DFT results

compound	case	method	remark	electron work function [eV]
Ru(0001) with 25% of its top-layer atoms replaced by Ni	-	r2SCAN+rVV10	the added element's arrangement is assumed	5.01
NiSi2	(553) surface, fluorite structure, unreconstructed, terrace ending in a whole Si-Ni-Si layer, vicinal to (111), lowest-energy edge termination in PBEsol at midway chemical potentials, whose least coordinated atom is Ni with 6 neighbours, stoichiometric	RPBE on rescaled PBEsol geometries	not checked against measurements	4.55
Cu(100) with Sb in a quarter of its top layer	-	PBEsol	the added element's arrangement is assumed	4.47
iridium (110) surface	-	r2SCAN+rVV10	the program warned about an electronic state; the slab's magnetism may be an artefact	5.05